1. Mg6Cd2Ga [P-62m]: r2SCAN first-neighbor distance r(Mg–Ga) 2.80 Å, first-neighbor distance r(Mg–Cd) 2.94 Å
2. MgMn2S4 [I41/amd]: r2SCAN first-neighbor distance r(Mn–S) 2.36 Å, first-neighbor distance r(Mg–S) 2.44 Å
3. Na3NpCl6 [R-3]: r2SCAN+rVV10 first-neighbor distance r(Na–Cl) 2.71 Å, first-neighbor distance r(Np–Cl) 2.75 Å
4. HfRh4Zn2Al [P4/mmm]: r2SCAN first-neighbor distance r(Rh–Al) 2.60 Å, first-neighbor distance r(Rh–Zn) 2.60 Å, first-neighbor distance r(Hf–Rh) 2.68 Å
5. Au10Ga2Bi [P-1]: r2SCAN first-neighbor distance r(Au–Ga) 2.52 Å, nearest-neighbour spacing d(Au–Au) 2.77 Å, first-neighbor distance r(Au–Bi) 3.04 Å
6. Zr2VNi9 [P4/mmm]: r2SCAN nearest-neighbour spacing d(Ni–Ni) 2.50 Å, first-neighbor distance r(V–Ni) 2.50 Å, first-neighbor distance r(Zr–Ni) 2.59 Å
7. Y3Pt2Al3 [Pnma]: r2SCAN first-neighbor distance r(Pt–Al) 2.52 Å, first-neighbor distance r(Y–Pt) 3.01 Å, first-neighbor distance r(Y–Al) 3.02 Å
8. OsB2 [P63/mmc]: r2SCAN nearest-neighbour spacing d(B–B) 1.86 Å, first-neighbor distance r(Os–B) 2.21 Å